| formula | space group | case | functional | remark | γ_surf [J/m^2] |
|---|---|---|---|---|---|
| cesium gold arsenide (Cs5AuAs2) | R-3m, No. 166 | (11-20) surface, thickness t = 9.2 Å | r²SCAN | - | 0.31 |
| In-Au-Sn compound InAu3Sn3 | R-3, No. 148 | (10-11) surface, thickness t = 13.1 Å | HSE06 | doubtful: it includes the strain energy of another functional's geometry | 0.33 |